Relaxed structures from a DFT study of these cases:
- Si(NCO)4 adsorbed on a full inhibitor layer of butanethiol (bound by BuSH → C4H9S* + ½ H2; 5.9 per nm²) on bare Mo(110)
- the reaction [C4H9S]* + Si(NCO)4 → NCO* + [C4H9S]Si(NCO)3 at a full inhibitor layer of butanethiol (bound by BuSH → C4H9S* + ½ H2; 5.9 per nm²) on bare Mo(110)
- the reaction Si(NCO)4 → Si(NCO)3* + NCO* at a full inhibitor layer of butanethiol (bound by BuSH → C4H9S* + ½ H2; 5.9 per nm²) on bare Mo(110)
- Si(NCO)4 adsorbed on a full inhibitor layer of butanethiol (bound by BuSH → C4H9S* + ½ H2; 5.9 per nm²), less one molecule per cell, on bare Mo(110)
- the reaction Si(NCO)4 → Si(NCO)3* + NCO* at a full inhibitor layer of butanethiol (bound by BuSH → C4H9S* + ½ H2; 5.9 per nm²), less one molecule per cell, on bare Mo(110)
- the reaction [C4H9S]* + Si(NCO)4 → NCO* + [C4H9S]Si(NCO)3 at a full inhibitor layer of butanethiol (bound by BuSH → C4H9S* + ½ H2; 5.9 per nm²), less one molecule per cell, on bare Mo(110)

They can include metastable forms and reference structures, such as a clean host or a free molecule. Learned potentials proposed many of the starting structures, and made any amorphous part.

A slab (C40H81Mo88N4O4S9Si), relaxed in r2SCAN+rVV10 with the first 44 atoms held:
227
Lattice="12.9631 0 0 -6.1003 11.8623 0 0 0 32.5" pbc="T T F"
Mo 6.482 0 6
Mo 9.15 0.539 6
Mo 11.819 1.078 6
Mo 1.525 1.618 6
Mo 4.194 2.157 6
Mo 6.863 2.696 6
Mo 9.532 3.235 6
Mo -0.762 3.774 6
Mo 1.906 4.314 6
Mo 4.575 4.853 6
Mo 7.244 5.392 6
Mo -3.05 5.931 6
Mo -0.381 6.47 6
Mo 2.288 7.01 6
Mo 4.957 7.549 6
Mo 7.625 8.088 6
Mo -2.669 8.627 6
Mo 0 9.166 6
Mo 2.669 9.706 6
Mo 5.338 10.245 6
Mo -4.957 10.784 6
Mo -2.288 11.323 6
Mo 0 0 8.223
Mo 2.669 0.539 8.223
Mo 5.338 1.078 8.223
Mo 8.007 1.618 8.223
Mo 10.676 2.157 8.223
Mo 0.381 2.696 8.223
Mo 3.05 3.235 8.223
Mo 5.719 3.774 8.223
Mo 8.388 4.314 8.223
Mo -1.906 4.853 8.223
Mo 0.763 5.392 8.223
Mo 3.431 5.931 8.223
Mo 6.1 6.47 8.223
Mo 8.769 7.01 8.223
Mo -1.525 7.549 8.223
Mo 1.144 8.088 8.223
Mo 3.813 8.627 8.223
Mo 6.482 9.166 8.223
Mo -3.813 9.706 8.223
Mo -1.144 10.245 8.223
Mo 1.525 10.784 8.223
Mo 4.194 11.323 8.223
Mo 9.162 0.554 10.413
Mo 11.814 1.099 10.434
Mo 1.543 1.613 10.446
Mo 4.182 2.142 10.443
Mo 6.824 2.7 10.407
Mo 1.907 4.305 10.411
Mo 4.53 4.871 10.383
Mo 7.277 5.38 10.436
Mo -0.408 6.47 10.441
Mo 2.275 7 10.446
Mo 4.973 7.564 10.447
Mo 7.625 8.087 10.443
Mo -2.698 8.654 10.432
Mo 2.68 9.702 10.434
Mo 5.359 10.235 10.435
Mo -4.986 10.781 10.407
Mo 9.552 3.256 10.546
Mo -0.761 3.754 10.499
Mo 9.908 5.92 10.506
Mo 0.013 9.184 10.499
Mo -2.247 11.333 10.516
Mo 0.387 11.855 10.514
Mo 5.687 3.819 12.459
Mo 4.232 11.277 12.511
Mo 2.601 0.437 12.566
Mo 7.997 1.633 12.604
Mo 0.355 2.656 12.606
Mo 0.799 5.373 12.621
Mo 3.473 5.943 12.557
Mo 6.06 6.475 12.564
Mo 8.843 6.939 12.63
Mo -1.471 7.544 12.586
Mo 3.827 8.626 12.639
Mo -3.784 9.631 12.605
Mo -6.068 11.817 12.593
Mo 10.648 2.062 12.726
Mo 3.041 3.23 12.682
Mo 1.284 8.142 12.66
Mo 6.516 9.165 12.734
Mo 1.552 10.892 12.656
Mo 8.239 4.24 12.779
Mo -1.105 10.21 12.778
Mo 5.354 1.103 13.034
Mo -1.85 4.831 13.019
N 0.089 6.959 13.778
S 9.284 0.598 14.374
S 6.625 2.967 14.431
S 2.398 4.871 14.447
N 0.425 10.547 14.394
S 3.363 1.634 14.455
S -1.07 3.074 14.513
S 9.347 5.535 14.543
C -0.594 5.961 14.458
S 5.463 7.716 14.51
S -2.462 9.084 14.546
S 7.173 10.67 14.679
C -0.309 11.663 14.767
Si 1.325 9.15 14.94
O -0.486 5.748 15.671
H 5.189 11.544 15.749
H 7.216 6.776 15.783
O 5.494 0.017 15.946
H 4.921 3.766 15.883
H 6.362 4.808 15.917
H 2.531 6.777 15.856
N 2.71 9.688 15.909
H 7.527 0.562 15.955
H 1.793 0.712 15.972
H 8.445 2.058 15.986
H 1.823 2.485 16.003
C 6.006 3.779 16.012
C 2.908 5.763 15.996
H 3.996 5.798 15.952
C 6.562 7.612 16.024
H 7.163 8.523 16.029
H -2.896 10.944 15.986
C 8.525 0.977 16.053
C 2.44 1.586 16.066
H 5.419 9.856 16.142
C 5.932 10.814 16.064
C 11.394 2.635 16.233
H 10.328 2.863 16.249
N 0.46 8.39 16.239
C -2.941 9.872 16.166
H 11.511 1.552 16.269
C 9.638 6.168 16.264
H -2.241 6.289 16.275
H 9.166 7.15 16.273
H -3.987 9.581 16.262
C 2.879 9.42 17.07
H 1.298 5.11 17.24
C 0.258 7.718 17.202
H 3.695 11.54 17.215
H 0.087 0.381 17.301
H 3.916 0.667 17.336
C 3.281 1.553 17.327
H 6.092 2.068 17.27
H 3.958 2.408 17.338
H 0.237 3.114 17.287
C 6.439 3.104 17.291
H 7.529 3.076 17.35
H 2.734 4.091 17.327
H 9.531 4.297 17.332
H -0.954 4.389 17.314
C 2.388 5.127 17.269
H 5.418 6.382 17.34
C 5.807 7.401 17.315
H -1.166 9.941 17.348
C 9.148 0.534 17.361
C -0.834 3.308 17.377
C 9.189 5.328 17.436
H 4.933 8.053 17.357
H -1.986 8.38 17.368
C -2.144 9.459 17.378
H -5.375 10.627 17.417
C 6.652 11.192 17.355
H 8.098 5.293 17.495
H 9.781 1.326 17.757
H 1.4 11.19 18.084
O 0.004 7.118 18.182
O 3.092 9.187 18.201
C 8.065 0.21 18.399
H 7.341 1.022 18.408
H 2.607 6.945 18.401
H 1.695 0.747 18.522
C 5.931 3.808 18.548
H 4.839 3.871 18.53
C 2.874 5.893 18.498
H 3.962 5.863 18.53
H 7.52 6.964 18.538
C 6.672 7.648 18.547
H 7.1 8.651 18.478
C 2.391 1.586 18.566
H 1.775 2.49 18.552
H 6.291 4.842 18.552
H 5.423 9.95 18.611
C 5.858 10.95 18.64
C -1.344 2.783 18.719
H -2.094 5.844 18.668
C 9.781 5.937 18.713
H -3.376 7.014 18.714
H -3.789 9.244 18.747
C -2.86 9.821 18.675
H -3.16 10.872 18.652
H 5.011 11.629 18.689
H 11.768 1.701 18.769
H 10.535 2.937 18.769
C 8.612 0.031 19.809
C 6.391 3.11 19.821
C 2.322 5.365 19.81
H 1.241 5.481 19.847
H 3.827 0.652 19.901
C 3.167 1.523 19.873
H 6.001 2.093 19.878
H 7.48 3.047 19.858
C -0.7 3.434 19.933
H 2.558 4.306 19.949
H -0.816 4.518 19.911
C 5.914 7.503 19.862
H 5.025 8.137 19.879
H -1.687 8.507 19.939
C -1.991 9.555 19.897
H -1.076 10.153 19.856
H 7.562 10.47 19.912
H 3.168 11.026 19.882
C 6.68 11.115 19.912
H 0.164 0.282 20.035
H 3.786 2.409 20.011
H 0.367 3.219 19.982
C 9.246 5.333 20.003
H 5.582 6.474 20.019
H 9.178 0.914 20.124
H 9.447 4.262 20.059
H 8.166 5.471 20.093
H 1.697 11.753 20.523
H 2.49 1.456 20.728
H 6.057 3.648 20.711
H 2.747 5.912 20.655
H 6.547 7.779 20.708
H -2.513 9.801 20.824
H 6.082 10.864 20.79
H -1.155 3.066 20.856
H 9.714 5.8 20.872

A slab (C36H81Mo88S9), relaxed in r2SCAN+rVV10 with the first 44 atoms held:
214
Lattice="12.9631 0 0 -6.1003 11.8623 0 0 0 27.5" pbc="T T F"
Mo 6.482 0 6
Mo 9.15 0.539 6
Mo 11.819 1.078 6
Mo 1.525 1.618 6
Mo 4.194 2.157 6
Mo 6.863 2.696 6
Mo 9.532 3.235 6
Mo -0.762 3.774 6
Mo 1.906 4.314 6
Mo 4.575 4.853 6
Mo 7.244 5.392 6
Mo -3.05 5.931 6
Mo -0.381 6.47 6
Mo 2.288 7.01 6
Mo 4.957 7.549 6
Mo 7.625 8.088 6
Mo -2.669 8.627 6
Mo 0 9.166 6
Mo 2.669 9.706 6
Mo 5.338 10.245 6
Mo -4.957 10.784 6
Mo -2.288 11.323 6
Mo 0 0 8.223
Mo 2.669 0.539 8.223
Mo 5.338 1.078 8.223
Mo 8.007 1.618 8.223
Mo 10.676 2.157 8.223
Mo 0.381 2.696 8.223
Mo 3.05 3.235 8.223
Mo 5.719 3.774 8.223
Mo 8.388 4.314 8.223
Mo -1.906 4.853 8.223
Mo 0.763 5.392 8.223
Mo 3.431 5.931 8.223
Mo 6.1 6.47 8.223
Mo 8.769 7.01 8.223
Mo -1.525 7.549 8.223
Mo 1.144 8.088 8.223
Mo 3.813 8.627 8.223
Mo 6.482 9.166 8.223
Mo -3.813 9.706 8.223
Mo -1.144 10.245 8.223
Mo 1.525 10.784 8.223
Mo 4.194 11.323 8.223
Mo 11.819 1.092 10.42
Mo 6.874 2.705 10.448
Mo -0.743 3.766 10.442
Mo 1.901 4.328 10.447
Mo 4.53 4.868 10.419
Mo 7.256 5.366 10.42
Mo 4.965 7.561 10.449
Mo 7.603 8.103 10.431
Mo 2.679 9.703 10.447
Mo -4.976 10.775 10.444
Mo 6.509 0.01 10.476
Mo 9.166 0.531 10.451
Mo 1.561 1.623 10.45
Mo 4.203 2.142 10.459
Mo 9.537 3.248 10.523
Mo 9.906 5.931 10.452
Mo -0.424 6.461 10.461
Mo 2.265 7.016 10.46
Mo -2.685 8.634 10.48
Mo 0.003 9.154 10.46
Mo 5.358 10.251 10.461
Mo -2.276 11.314 10.459
Mo 5.724 3.817 12.524
Mo 8.744 6.963 12.531
Mo 2.649 0.507 12.584
Mo 10.675 2.12 12.613
Mo 0.378 2.661 12.562
Mo 0.778 5.44 12.64
Mo 3.441 5.931 12.616
Mo 6.057 6.467 12.566
Mo 1.164 8.088 12.572
Mo 3.795 8.61 12.59
Mo -1.061 10.302 12.614
Mo 1.519 10.743 12.624
Mo 4.224 11.332 12.593
Mo -6.083 11.84 12.623
Mo 5.319 1.066 12.667
Mo 8.05 1.558 12.742
Mo -1.493 7.565 12.68
Mo -3.766 9.666 12.652
Mo 3.061 3.247 12.758
Mo 8.347 4.296 12.773
Mo -1.85 4.855 12.764
Mo 6.513 9.169 12.758
S 6.932 3.055 14.396
S -1.066 3.196 14.417
S 9.58 5.78 14.423
S 3.596 1.625 14.511
S 2.23 4.883 14.501
S 5.451 7.724 14.508
S -2.18 9.257 14.476
S 2.719 11.838 14.515
S 7.278 10.642 14.676
H 3.147 6.787 15.64
H 1.578 9.999 15.63
H 5.304 11.578 15.735
H 1.649 2.041 15.809
H 7.161 6.716 15.826
C 1.76 11.039 15.917
H -1.783 11.128 15.928
H 0.801 11.565 15.94
C 2.553 1.471 16.041
C 2.849 5.797 15.993
C 6.514 7.566 16.049
C 6.006 10.802 16.037
H 2.281 0.419 16.12
H 11.487 1.602 16.125
C 11.337 2.683 16.099
H 10.26 2.876 16.128
H 5.369 3.475 16.105
C 6.46 3.545 16.116
H 7.142 8.46 16.085
H 5.445 9.866 16.077
C -2.212 10.142 16.117
H 6.741 4.597 16.186
C -2.948 6.319 16.15
H -1.854 6.323 16.162
H -3.292 7.355 16.167
H 3.744 5.261 16.317
H -3.285 10.258 16.302
H 0.868 6.276 16.647
H 6.731 1.672 17.121
H 8.152 2.704 17.148
H 0.209 3.223 17.052
C 1.802 5.897 17.082
H 3.434 10.536 17.148
C 7.059 2.712 17.226
H 3.417 3.055 17.204
C -0.864 3.37 17.214
H -1.024 4.452 17.174
H -0.454 9.459 17.154
C 2.528 11.146 17.22
H 0.275 0.25 17.307
H 4.26 1.518 17.347
C 3.262 1.972 17.282
H 9.738 4.496 17.279
H 8.342 5.549 17.257
C 9.434 5.543 17.313
H 5.244 6.382 17.314
C 5.706 7.375 17.316
H 4.876 8.091 17.338
H -1.839 8.403 17.339
C -1.539 9.452 17.286
C 6.707 11.106 17.349
H 8.962 0.319 17.369
H 1.58 4.903 17.488
H 7.562 10.426 17.466
H 2.486 7.807 17.776
C 2.259 6.823 18.205
H 1.352 9.674 18.253
H 1.462 2.05 18.45
C 1.699 10.699 18.418
H 7.367 6.813 18.549
H -1.622 11.204 18.54
H 0.794 11.316 18.473
H 4.99 11.707 18.502
H 2.37 0.571 18.642
C 2.478 1.656 18.551
H 11.97 1.76 18.619
C -1.258 2.82 18.581
H 5.543 3.305 18.63
C 6.636 3.258 18.587
C -3.067 6.177 18.627
H -1.971 6.194 18.637
H 3.2 6.453 18.623
H -3.38 7.228 18.641
C 6.547 7.532 18.578
H 7.017 8.521 18.578
H 5.327 9.999 18.565
H -3.033 10.175 18.64
C -1.937 10.154 18.587
C 5.807 10.983 18.573
H 10.613 2.854 18.683
H 6.986 4.292 18.677
H 0.266 7.294 18.904
C 1.225 6.963 19.31
H 6.764 1.413 19.719
C 7.162 2.43 19.75
H 8.252 2.355 19.714
H 3.223 3.306 19.749
H 0.484 3.51 19.676
C -0.606 3.552 19.745
H 3.29 10.06 19.745
C 2.455 10.764 19.738
C 3.123 2.218 19.81
H -0.891 4.605 19.76
H 1.06 6.009 19.815
H 0.155 0.301 19.939
H 9.642 4.422 19.884
C 9.385 5.482 19.883
H 5.336 6.322 19.908
C 5.748 7.334 19.858
H 4.908 8.032 19.913
H -1.717 8.471 19.939
C -1.39 9.51 19.853
H -0.3 9.512 19.863
C 6.557 11.174 19.884
H 2.864 11.762 19.911
H 4.124 1.803 19.956
H 8.299 5.556 19.972
H 7.358 10.436 19.988
H 1.535 7.692 20.063
H 1.806 10.52 20.583
H 2.534 1.986 20.7
H 6.889 2.868 20.712
H -0.894 3.114 20.704
H 6.367 7.485 20.745
H -1.734 10.042 20.743
H 5.892 11.066 20.744
H 9.819 5.929 20.78

A slab (C40H81Mo88N4O4S9Si), relaxed in r2SCAN+rVV10 with the first 44 atoms held:
227
Lattice="12.9631 0 0 -6.1003 11.8623 0 0 0 32.5" pbc="T T F"
Mo 6.482 0 6
Mo 9.15 0.539 6
Mo 11.819 1.078 6
Mo 1.525 1.618 6
Mo 4.194 2.157 6
Mo 6.863 2.696 6
Mo 9.532 3.235 6
Mo -0.762 3.774 6
Mo 1.906 4.314 6
Mo 4.575 4.853 6
Mo 7.244 5.392 6
Mo -3.05 5.931 6
Mo -0.381 6.47 6
Mo 2.288 7.01 6
Mo 4.957 7.549 6
Mo 7.625 8.088 6
Mo -2.669 8.627 6
Mo 0 9.166 6
Mo 2.669 9.706 6
Mo 5.338 10.245 6
Mo -4.957 10.784 6
Mo -2.288 11.323 6
Mo 0 0 8.223
Mo 2.669 0.539 8.223
Mo 5.338 1.078 8.223
Mo 8.007 1.618 8.223
Mo 10.676 2.157 8.223
Mo 0.381 2.696 8.223
Mo 3.05 3.235 8.223
Mo 5.719 3.774 8.223
Mo 8.388 4.314 8.223
Mo -1.906 4.853 8.223
Mo 0.763 5.392 8.223
Mo 3.431 5.931 8.223
Mo 6.1 6.47 8.223
Mo 8.769 7.01 8.223
Mo -1.525 7.549 8.223
Mo 1.144 8.088 8.223
Mo 3.813 8.627 8.223
Mo 6.482 9.166 8.223
Mo -3.813 9.706 8.223
Mo -1.144 10.245 8.223
Mo 1.525 10.784 8.223
Mo 4.194 11.323 8.223
Mo 6.467 0.018 10.438
Mo 1.555 1.618 10.425
Mo 4.167 2.181 10.423
Mo -0.761 3.783 10.446
Mo 4.54 4.862 10.431
Mo 7.278 5.349 10.417
Mo 9.89 5.933 10.381
Mo 4.983 7.541 10.404
Mo 7.592 8.111 10.378
Mo 2.67 9.698 10.382
Mo -2.274 11.323 10.411
Mo 11.812 1.083 10.462
Mo 6.867 2.697 10.455
Mo 1.909 4.351 10.497
Mo -0.401 6.473 10.471
Mo 2.267 6.994 10.507
Mo -2.661 8.654 10.466
Mo -0.011 9.146 10.531
Mo 5.335 10.238 10.499
Mo -4.961 10.766 10.464
Mo 9.156 0.541 10.552
Mo 9.52 3.197 10.564
Mo 5.322 1.023 12.488
Mo 0.425 2.588 12.539
Mo 5.735 3.723 12.549
Mo 6.142 6.468 12.457
Mo 8.753 7.056 12.508
Mo -3.809 9.705 12.536
Mo 2.656 0.498 12.621
Mo -1.873 4.86 12.593
Mo 3.714 8.661 12.589
Mo 1.549 10.734 12.632
Mo -6.004 11.853 12.602
Mo 8.417 4.435 12.718
Mo 3.529 6.001 12.684
Mo -1.632 7.469 12.662
Mo 4.192 11.42 12.694
Mo 10.819 2.155 12.769
Mo 3.148 3.172 12.758
Mo 0.814 5.311 12.759
Mo 1.072 8.054 12.764
Mo 6.468 9.164 12.778
Mo -1.123 10.25 12.761
Mo 7.972 1.629 13.063
N 3.12 10.168 13.894
S 5.125 7.566 14.276
C 2.273 9.165 14.331
S 6.463 0.046 14.373
S -0.691 3.739 14.397
N 10.473 0.776 14.492
S 7.022 3.422 14.492
S 2.435 4.978 14.538
S 9.562 5.967 14.454
S -0.701 8.613 14.511
S 3.332 1.609 14.679
C 9.311 1.536 14.783
S 6.727 10.708 14.765
O 2.082 8.857 15.528
H -3.996 11.035 15.549
H -4.55 9.366 15.686
H 5.196 4.072 15.849
Si 5.083 11.765 15.764
O 9.169 1.97 15.937
H 1.718 2.875 15.943
H 7.626 5.964 15.854
C -4.8 10.4 15.936
H 1.315 1.162 15.979
C 8.614 6.391 16.028
H 2.052 6.882 15.952
H 8.527 7.477 15.976
C 2.133 1.877 16.071
H 5.624 2.39 16.064
C 6.033 3.402 16.066
H 10.684 3.492 16.131
C -1.335 4.042 16.13
H -1.545 5.109 16.093
H 0.846 5.632 16.133
C 1.921 5.81 16.115
H 5.007 6.139 16.114
C 4.862 7.218 16.061
H -2.343 7.868 16.085
H 0.372 10.34 16.131
C 0.117 11.4 16.144
H 3.81 7.458 16.207
C -1.461 8.492 16.204
H -0.962 11.53 16.283
H -1.791 9.514 16.39
N 4.001 10.691 16.502
H 8.08 0.108 17.028
H 6.755 7.744 16.971
H 5.547 9.008 16.995
N 11.787 0.777 17.125
H 6.876 1.33 17.149
C 5.69 7.936 17.099
C 7.018 0.256 17.204
H 0.459 8.423 17.191
H 3.732 2.476 17.337
H -0.121 2.67 17.253
C -0.494 3.684 17.336
H 3.67 5.43 17.316
C 9.261 5.935 17.319
H -2.657 6.252 17.333
H -0.434 6.919 17.254
C -0.544 8.006 17.318
C 3.386 10.087 17.327
H 3.44 0.767 17.357
C 2.929 1.736 17.361
H 7.683 3.217 17.433
C 6.735 3.758 17.359
H 0.369 4.337 17.416
H 6.968 4.821 17.355
H 9.269 4.844 17.359
C 2.591 5.286 17.367
C -5.021 10.587 17.421
H 2.439 4.21 17.452
H -5.236 11.629 17.625
H 7.085 10.007 17.768
H -3.486 9.177 17.892
H -2.951 10.827 17.93
O 2.812 9.507 18.168
C -3.785 10.176 18.207
C 11.538 0.583 18.29
H 4.871 3.932 18.426
H 10.723 3.205 18.505
H 2.158 7.065 18.491
H 4.12 7.52 18.481
C 5.208 7.472 18.475
H 8.599 7.593 18.514
H 5.644 2.375 18.59
C 5.845 3.45 18.563
C -1.349 3.839 18.598
H -1.718 4.866 18.632
C 2.045 5.984 18.608
H 7.524 6.231 18.558
H 5.463 6.413 18.598
C 8.579 6.501 18.564
H 0.59 10.528 18.614
C 0.535 11.618 18.595
H 1.325 1.189 18.707
C 2.158 1.895 18.668
H 1.696 2.882 18.705
H 0.967 5.813 18.659
C -1.112 8.401 18.683
H -1.255 9.484 18.687
H 5.59 0.022 18.802
H -2.109 7.972 18.8
O 11.348 0.423 19.43
H 2.468 11.82 19.546
H 7.574 1.408 19.642
H 5.488 9.335 19.551
C 7.546 0.318 19.677
C 5.727 8.273 19.656
C -3.984 10.209 19.715
H 6.806 8.178 19.764
H 0.756 8.397 19.796
H 3.563 0.752 19.871
C 3.036 1.708 19.899
C -0.64 3.553 19.915
C 6.429 3.889 19.899
C 2.685 5.524 19.91
H 3.762 5.699 19.914
C 9.197 6.039 19.878
C -0.264 8.017 19.887
H -0.283 2.525 19.981
H 3.788 2.495 19.969
H 7.439 3.5 20.039
H 6.483 4.976 19.98
H 9.195 4.951 19.953
H -2.731 6.373 19.983
H -0.207 6.934 20.014
H -4.652 9.413 20.046
H -4.424 11.154 20.038
H 0.218 4.214 20.058
H 2.528 4.456 20.076
H -3.036 10.085 20.242
H 5.269 7.928 20.586
H 7.215 0.022 20.675
H 5.819 3.528 20.73
H 8.636 6.433 20.728
H 2.442 1.734 20.815
H -1.322 3.714 20.753
H 2.26 6.057 20.764
H -0.697 8.43 20.801

A slab (C33H72Mo88NOS8), relaxed in r2SCAN+rVV10 with the first 44 atoms held:
203
Lattice="12.9631 0 0 -6.1003 11.8623 0 0 0 32.5" pbc="T T F"
Mo 6.482 0 6
Mo 9.15 0.539 6
Mo 11.819 1.078 6
Mo 1.525 1.618 6
Mo 4.194 2.157 6
Mo 6.863 2.696 6
Mo 9.532 3.235 6
Mo -0.762 3.774 6
Mo 1.906 4.314 6
Mo 4.575 4.853 6
Mo 7.244 5.392 6
Mo -3.05 5.931 6
Mo -0.381 6.47 6
Mo 2.288 7.01 6
Mo 4.957 7.549 6
Mo 7.625 8.088 6
Mo -2.669 8.627 6
Mo 0 9.166 6
Mo 2.669 9.706 6
Mo 5.338 10.245 6
Mo -4.957 10.784 6
Mo -2.288 11.323 6
Mo 0 0 8.223
Mo 2.669 0.539 8.223
Mo 5.338 1.078 8.223
Mo 8.007 1.618 8.223
Mo 10.676 2.157 8.223
Mo 0.381 2.696 8.223
Mo 3.05 3.235 8.223
Mo 5.719 3.774 8.223
Mo 8.388 4.314 8.223
Mo -1.906 4.853 8.223
Mo 0.763 5.392 8.223
Mo 3.431 5.931 8.223
Mo 6.1 6.47 8.223
Mo 8.769 7.01 8.223
Mo -1.525 7.549 8.223
Mo 1.144 8.088 8.223
Mo 3.813 8.627 8.223
Mo 6.482 9.166 8.223
Mo -3.813 9.706 8.223
Mo -1.144 10.245 8.223
Mo 1.525 10.784 8.223
Mo 4.194 11.323 8.223
Mo 6.464 0.006 10.442
Mo 11.833 1.079 10.444
Mo 4.175 2.174 10.433
Mo 4.551 4.841 10.434
Mo 7.256 5.351 10.45
Mo 9.897 5.938 10.412
Mo 4.98 7.523 10.425
Mo 7.598 8.115 10.385
Mo 2.682 9.68 10.385
Mo -4.948 10.795 10.447
Mo -2.28 11.324 10.425
Mo 9.145 0.511 10.473
Mo 1.562 1.634 10.463
Mo 6.886 2.699 10.492
Mo 9.526 3.22 10.527
Mo -0.762 3.775 10.451
Mo 1.898 4.331 10.45
Mo -0.412 6.485 10.464
Mo 2.281 7.01 10.474
Mo -2.646 8.657 10.471
Mo -0.001 9.149 10.539
Mo 5.323 10.235 10.47
Mo 5.269 1.059 12.472
Mo 8.746 7.081 12.482
Mo 2.616 0.469 12.647
Mo 0.366 2.636 12.588
Mo 5.729 3.789 12.622
Mo 0.813 5.39 12.597
Mo 3.453 5.918 12.609
Mo 6.047 6.465 12.559
Mo 6.577 9.234 12.623
Mo -3.8 9.733 12.578
Mo 1.644 10.7 12.61
Mo -6.098 11.861 12.598
Mo 10.587 2.057 12.678
Mo 8.431 4.455 12.725
Mo -1.764 4.758 12.667
Mo -1.629 7.451 12.715
Mo 3.802 8.597 12.658
Mo 4.289 11.367 12.662
Mo 7.94 1.601 12.824
Mo 3.093 3.194 12.828
Mo 1.157 8.074 12.761
Mo -1.089 10.249 12.764
N 3.233 10.24 13.963
S 5.462 7.969 14.338
S 0.423 11.856 14.299
S -1.165 3.169 14.435
S 2.243 4.917 14.446
S 9.675 6.01 14.392
C 2.442 9.184 14.375
S 7.167 3.28 14.45
S -0.665 8.649 14.511
S 3.417 1.594 14.65
O 2.261 8.831 15.562
H 7.748 6.082 15.795
H 8.595 7.634 15.78
H 1.362 1.23 15.899
C 8.724 6.558 15.927
H 5.456 3.795 15.998
H 1.897 6.644 16.006
H 2.827 11.617 15.993
C 2.306 1.727 16.133
H 6.002 2.13 16.124
C 6.342 3.168 16.107
H 10.212 3.57 16.138
H 0.686 10.358 16.101
H 5.66 10.361 16.119
C 0.696 11.447 16.083
C -1.661 3.641 16.152
H -1.385 4.696 16.233
C 2.104 5.581 16.166
C 5.349 8.241 16.16
H -2.377 8.331 16.175
C -1.396 8.802 16.21
H 2.113 2.791 16.281
H 7.135 9.433 16.275
H -1.546 9.878 16.332
H 4.276 8.31 16.36
H 4.214 5.724 16.481
C 8.11 0.081 16.643
H 1.219 5.097 16.594
H 5.763 7.339 16.619
C 6.091 9.479 16.608
H -0.174 11.837 16.621
H 8.137 1.174 16.659
C 3.329 5.386 17.031
H 0.547 8.496 17.075
H 3.026 0.023 17.228
H 11.637 1.775 17.166
H 0.034 2.887 17.24
C 3.024 1.116 17.325
H 4.077 1.423 17.303
C -1.059 2.832 17.278
H 8.165 3.172 17.275
H 3.482 4.322 17.252
C 9.368 6.226 17.254
H -2.545 6.53 17.256
H -0.539 7.145 17.289
C -0.495 8.242 17.294
C 7.13 3.522 17.35
H 9.365 5.147 17.414
H 7.171 4.609 17.467
H 2.384 10.3 17.961
C 2.215 11.38 18.049
H 3.091 7.24 18.08
C 6.032 9.629 18.126
H 6.613 11.711 18.098
H 10.39 0.111 18.17
C 3.192 6.178 18.33
H 8.7 7.997 18.281
H 7.586 6.652 18.39
C 8.652 6.909 18.416
H 4.992 9.775 18.434
H -5.014 10.602 18.369
H 6.533 1.808 18.494
C 6.468 2.899 18.578
H 5.398 3.139 18.565
H 10.312 3.298 18.644
C -1.558 3.37 18.62
H 6.363 8.699 18.601
C 6.896 10.785 18.603
H 1.299 11.504 18.641
H 1.372 1.263 18.699
C 2.433 1.519 18.67
H -1.329 4.441 18.679
C -0.878 8.781 18.668
H -0.755 9.871 18.66
C 9.477 0.188 18.764
H 2.486 2.612 18.767
H 2.259 5.894 18.831
H 5.313 6.191 18.776
H 9.275 1.252 18.917
H -1.942 8.6 18.858
C 4.366 5.969 19.276
H 4.412 4.934 19.624
H 1.025 8.386 19.621
H 6.814 10.95 19.68
H 3.573 11.604 19.742
C 3.155 0.86 19.836
H 4.218 1.116 19.834
H 11.802 1.583 19.786
C -0.972 2.658 19.831
C 9.239 6.517 19.766
H -2.666 6.78 19.825
H -0.153 7.09 19.816
C -0.036 8.177 19.783
H -3.02 11.634 19.772
H 0.109 2.803 19.885
H 8.147 3.129 19.933
C 7.079 3.36 19.892
H 9.162 5.44 19.924
H 6.968 4.44 20.016
H 4.296 6.613 20.155
H 8.724 7.016 20.589
H 6.603 2.875 20.747
H 2.737 1.167 20.797
H -1.406 3.036 20.759
H -0.313 8.574 20.761

A molecule (C7H9N3O3SSi), relaxed in r2SCAN+rVV10:
24
C7H9N3O3SSi
C 3.268 0.536 1.738
C 2.56 0.034 0.487
C 1.288 0.822 0.191
C 0.583 0.311 -1.053
S -1.013 1.181 -1.371
H 3.549 1.586 1.636
H 2.618 0.448 2.611
H 4.175 -0.035 1.938
H 2.306 -1.024 0.609
H 3.235 0.094 -0.374
H 0.614 0.766 1.05
H 1.524 1.883 0.061
H 0.399 -0.765 -0.992
H 1.187 0.478 -1.946
Si -2.336 -0.265 -0.622
O -2.228 -2.667 -3.728
C -2.33 -2.134 -2.698
N -2.447 -1.646 -1.605
O -5.343 2.237 -0.135
C -4.595 1.364 -0.313
N -3.876 0.422 -0.51
O -0.236 -1.573 2.448
C -1.025 -1.211 1.67
N -1.877 -0.84 0.91
